Computed values

transition-state theory on r2SCAN+rVV10 run on clean (2×2)-reconstructed InAs(111)B surface, reaction AsH3(g) → AsH2* + H* (dissociative adsorption) at two atoms of one trimer (bare As and bare As), 1.92 nm² cell (remark: this method missed its lab check on barriers) finished: log10 of the rate of crossing the barrier in s⁻¹ (from the gas at 1 Torr, per free site, 400 °C) = -8.9, log10 of the rate of crossing the barrier in s⁻¹ (from the gas at 1 Torr, per free site, 550 °C) = -6.6, log10 of the rate of crossing the barrier in s⁻¹ (from the gas at 1 Torr, per free site, 700 °C) = -4.9, log10 of the rate constant of crossing the barrier in s⁻¹ (from the adsorbed state, 400 °C) = -0.9, log10 of the rate constant of crossing the barrier in s⁻¹ (from the adsorbed state, 550 °C) = 1.6
r2SCAN+rVV10 run on MgF2(110), ligand transfer F* + SnCl4 → Cl* + SnFCl3, which hands Cl to a top Mg atom (originally bonded to 5 F), 1.58 nm² cell (remark: the saddle may be that of another motion) finished: zero-point correction to the activation barrier (from the adsorbed state) = 0.00 eV, zero-point correction to the transition-state energy (relative to the separated reactants) = 0.03 eV
harmonic transition-state theory on optB88-vdW//rev-vdW-DF2 run on the reaction Ni(CH2CHCH2)2* → Ni(CH2CHCH2)* + CH2CHCH2* on Si-terminated NiSi2(111) precovered with 5.2 CH2CHCH2 per nm², 1.15 nm² cell (remark: the same calculation in rev-vdW-DF2 missed its lab check on clean surfaces' barriers; the layer has a lower arrangement that the search missed; the layer rearranges into a higher form than its reference, and a lower one may exist; the search may have missed a lower arrangement of the layer; any barrier to entering the layer is left out; may be too fast, as any rise to the separated fragments isn't counted) finished: log10 of the reaction probability per collision from the gas (300 °C, if the layer doesn't block it) = -6.4
RPBE on r2SCAN geometries run on HfN (Fm-3m), Zr migration by the vacancy mechanism, on Hf's site, paired with a vacancy of Hf (remark: not checked against measurements) finished: solute-vacancy binding energy (positive if they attract) = -0.01 eV
harmonic transition-state theory on optB88-vdW//rev-vdW-DF2 run on CH3N* → CH3* + N* step on the (101) face of Al/Cu-terminated θ-CuAl2 (remark: the same calculation in rev-vdW-DF2 missed its lab check on barriers) finished: log10 of the forward rate constant in s⁻¹ (200 °C) = -5.6, log10 of the forward rate constant in s⁻¹ (300 °C) = -2.3, log10 of the forward rate constant in s⁻¹ (400 °C) = 0.1
PBEsol ΔSCF on r2SCAN+rVV10 geometries run on clean (111) surface of palladium, Br atom (bonded to 3 Pd of the surface) of reacted HBr (split into Br (on Pd) and H (on Pd)), coverage 0.95 per nm² (remark: not checked against measurements; other products may be lower) finished: core-level Br 3d5/2 binding-energy shift (relative to Br bonded to H in gaseous HBr, after adding the adsorbate-free surface's work function) = -3.28 eV
RPBE//rev-vdW-DF2 run on MeCp-precovered Ru(0001) (1.9 ligands/nm²) with adsorbed (CH3)2NNH2, 1.59 nm² cell (remark: the same calculation in rev-vdW-DF2 missed its lab check on clean surfaces) finished: adsorption energy (negative if bound) = 0.19 eV
rev-vdW-DF2 run on Cu(P(CH3)3)Cp adsorbed on Cu(111) (remark: this method missed its lab check on binding energies) finished: harmonic free energy of adsorption at 10 Pa (200 °C) = -0.41 eV, harmonic free energy of adsorption at 10 Pa (300 °C) = -0.15 eV, harmonic free energy of adsorption at 10 Pa (400 °C) = 0.12 eV
HSE06 run on SiO2 film on (1-100)-oriented 4H-SiC, Si atom (bonded to 2 O at 1.63 to 1.69 Å and 1 C at 2.15 Å; 2.6 Å from the defect's centre; 1.5 Å into the amorphous SiO2 from the interface) at interstitial C (charge 0; 0.9 Å into the 4H-SiC from the interface) in a stack (remark: one small model of the interface; includes a wider rearrangement of the stack; atoms move off their sites) finished: intrinsic-atomic-orbital (IAO) charge of Si (ground state) = 0.84 e
ωB97M-V/SMD//B3LYP-D4 run on second transition state in the aqueous oxidation of the Si-C bond of Si(OH)2F-CH3 (a cluster model of a low-k organosilicate) by H2O2 with F⁻, 3 further explicit waters, etchant at 1 mol/L, its parts already together, multistep oxidation; at this point: C-O forms, Si-C breaks, O-O breaks and H transfer (remark: probably too high, as this functional overestimates saddles with a long O-O bond) finished: Si-C Wiberg bond order (bond to the leaving group) = 0.52, intrinsic atomic orbital charge on the central Si = 1.88 e, intrinsic atomic orbital charge on the leaving C = -0.80 e
HISS run on O vacancy near the interface of Hf0.5Zr0.5O2 on SiO2 on Si(001), 1.6 Å into the amorphous SiO2 from interface 2, the first interface of SiO2 with Hf0.5Zr0.5O2, at a site bonded to 2 Si (remark: one site in one model; shallow levels aren't counted) finished: stable charge across the gap of Si = 0.00 e
PBEsol on r2SCAN geometries run on Au substituting for W in amorphous W64B20N16, mean over sites (remark: not checked against measurements; a learned potential made the glass; only 2 sites gave a value; sites were chosen for an easy hop of the host's atom) finished: binding energy to a neighbouring W vacancy (positive if they attract) = 0.64 eV, barrier to hop into a neighbouring W vacancy = 0.33 eV, activation energy of the vacancy hop relative to W's own (barrier difference less binding) = -0.90 eV
HSE06 run on YAG (yttrium aluminum garnet) (Ia-3d, cubic), silver interstitial (remark: a lower state may be missing; this method missed its lab check on levels) finished: emission width at 300 K (electron capture at charge +2) = 0.69 eV
HSE06-D3(BJ)//r2SCAN+rVV10 run on otherwise adsorbate-free Ge(111)-2×2 with adatoms, reaction F* + H* → HF(g) (recombinative desorption) at an adatom and the nearest rest atom (Ge-F and Ge-H), 1.66 nm² cell (remark: r2SCAN+rVV10 missed its lab check on barriers) finished: activation barrier = 1.46 eV, reverse barrier (from the adsorbed products) = 0.66 eV
r2SCAN+rVV10 with HSE06 band edges run on AlSb (F-43m), Ag on Al's site (remark: spin-orbit coupling matters here, and is left out; less sure for a partly filled d or f shell; a charge may not be stable) finished: transition level above valence band (0/-1) = 0.52 eV, transition level below conduction band (0/-1) = 1.23 eV, transition level above valence band (-1/-2) = 0.67 eV, transition level below conduction band (-1/-2) = 1.08 eV
HSE06 ΔSCF run on SiO2/GaN (polar faces), O atom (bonded to 1 Si at 1.62 Å and 1 Ga at 1.82 Å with an angle of 125°; 2.7 Å from the defect's centre; 1.0 Å into the amorphous SiO2 from the interface at the Ga face (0001) of GaN) at an O vacancy (charge 0; 0.7 Å into the amorphous SiO2 from the interface at the Ga face (0001) of GaN) in a stack (remark: atoms' shifts narrowly missed their lab check; one small model of the interface) finished: core-level O 1s binding-energy shift (relative to the same atom without the defect) = -0.32 eV
DD-PBE0 on HSE06 geometries run on argutite (germanium oxide), substitutional arsenic on the germanium site neighboring substitutional fluorine on the oxygen site, charge +1, spin 1/2, about Cs symmetry, nucleus: As with 5 O at 1.78 to 1.94 Å, part of the defect and with the most spin (remark: this charge is never the stable one) finished: quadrupole coupling eQVzz/h of ⁷⁵As = -62.2 MHz, net spin on the atom (in its Voronoi cell) = 0.338 electrons
r2SCAN molecular dynamics run on one-layer MoS2 with 8.6 S atoms per nm² replaced by Cl, recoil ejection of MoCl from the surface, kick along the outward normal to the group MoCl as a whole with ligands that it shared with its neighbours, which has 3 Mo-S, 2 Mo-Cl and 2 Cl-Mo bonds to the surface and whose Mo lies 1.97 Å below the highest atom, 1.40 nm² cell at 0 K, one trajectory after a recoil of 12.84 eV, the departing fragment being the kicked atoms with any ligands that hung on them, less any that have broken away finished: force pulling the departing fragment back (at 13.7 fs) = 10.00 eV/Å, force pulling the departing fragment back (at 27.91 fs) = 6.11 eV/Å, force pulling the departing fragment back (at 47.71 fs) = 0.76 eV/Å, force pulling the departing fragment back (at 68.32 fs) = 0.87 eV/Å, force pulling the departing fragment back (at 92.84 fs) = 1.70 eV/Å, force pulling the departing fragment back (at 117.77 fs) = 0.75 eV/Å
HSE06 run on rutile stannic oxide (P4_2/mnm, tetragonal), substitutional aluminum on the tin site neighboring substitutional aluminum on the tin site, in its lowest form at each charge (remark: not checked against measurements) finished: relaxation volume (charge -1, Fermi level at the valence band top) = -14.1 Å³, relaxation volume (charge -1, Fermi level at the conduction band bottom) = -22.9 Å³
RPBE//r2SCAN+rVV10 run on H-terminated Si(001)-(2×1) under −3.0% biaxial strain, neutral S atom on Si's site, 2.22 nm² cell (remark: r2SCAN+rVV10 missed its lab check; a carrier lies partly on the slab's underside) finished: segregation energy from the ninth atomic layer to the fourth atomic layer (under a dimer row) (negative if favourable) = 0.08 eV, segregation energy from the ninth atomic layer to the sixth atomic layer (negative if favourable) = -0.01 eV
B3LYP-D4/C-PCM run on third transition state in the aqueous cleavage of the Si-N bond of Si(NH2)2-NH in the ring Si(NH2)2NH(SiH2NH) (a cluster model of silicon nitride) by water (helped by H3PO4), 3 further explicit waters, etchant at 1 mol/L, associative path; at this point: H transfer finished: Si-N distance (bond to the leaving group) = 1.840 Å, magnitude of the imaginary frequency = 345 cm-1
r2SCAN+rVV10 on rev-vdW-DF2 geometries run on bare m-HfO2(001) surface, ordered monolayer of the sulfonic acid C6H6O3S (R-SO3H → RSO3* + H*, R = phenyl, H* on a surface anion), 3.79 molecules per nm², 2 per cell (remark: this kind of calculation missed its lab check; such changes were mostly too negative; the surface may rebuild to a lower form) finished: change in work function on coating (the step in the vacuum level, with no band bending) = -1.85 eV
r²SCAN run on Ga-Zn-O in the amorphous phase (Ga:Zn at. ratio 2:1), Zn atom (bonded to 4 O; 3.31 Å from the defect) at interstitial H (charge -1; as a hydroxyl; nearest metals Ga at 2.4 Å, Zn at 2.6 Å, Zn at 2.7 Å, Zn at 3.1 Å and Ga at 3.2 Å) (remark: not checked against measurements; a learned potential made the glass; metals trap two of the electrons; without the cell's charged background, about 0.2 eV higher per unit of positive charge; with the core hole its sign may differ) finished: initial-state Zn 1s binding-energy shift (relative to its element's mean in the defect-free film) = -0.12 eV, initial-state Zn 1s binding-energy shift (relative to the same atom without the defect) = 0.03 eV
LAK on r2SCAN geometries run on amorphous InGaZnO4 of low density (5.24 g/cm³), O atom (bonded to 2 In and 1 Ga; 3.69 Å from the defect) at an O vacancy with one H 2.1 Å away (charge -1; as H on metal; the missing O was bonded to 2 Ga and 1 Zn; the metals nearest to the vacant site are Ga at 1.4 Å, Ga at 1.4 Å, Zn at 1.9 Å, Ga at 3.8 Å and In at 3.8 Å) (remark: such values missed their lab check; a learned potential made the glass; metals trap two of the electrons, and in HSE06 such forms are almost never as stable as charge +1) finished: quadrupole coupling C_Q of ¹⁷O = 4.78 MHz